First-principles data

crystal & space group & theory & formation energy [eV per atom] & expt. \\
\hline
triclinic MnAl$_{31}$O$_{48}$ & P1, no. 1 & r²SCAN & -3.26 & - \\
SrB4S7 & Pmn21 & r²SCAN & -0.83 & - \\
Sb2S3 & R-3m & HSE06+D3 & -0.22 & Sb2S3 (amorphous, orange): formation enthalpy = -36 kcal/mol (298 K) \\
SrCu2Sn2 & C2/m & r²SCAN & -0.38 & - \\